Simulation summary

When amorphous Zr41Si28Hf23La8 oxide is calculated with r2SCAN+rVV10 (remark: a learned potential made the glass), the density is 5.590 g/cm³, the Young's modulus is 102 GPa, the mean coordination of the cations is 5.76, the mean bond length is 2.064 Å and the formation energy is -3.47 eV/atom.
When amorphous As46Sb12Te42 is calculated with HSE06 hybrid DFT (remark: a learned potential made the glass), the computed gap without tail states is 1.34 eV.
When amorphous C50H50 at 2.340 g/cm³ is calculated with r2SCAN+rVV10 (remark: a learned potential made the glass), the Young's modulus is 330 GPa, the mean coordination is 3.84, the mean bond length is 1.492 Å, the formation energy is 0.198 eV/atom and the pressure is 36 GPa.
We ran HSE06 hybrid DFT on Ga0.06Ge0.26As0.24Se0.44 glass (remark: a learned potential made the glass) and found that its computed gap without tail states is 1.83 eV.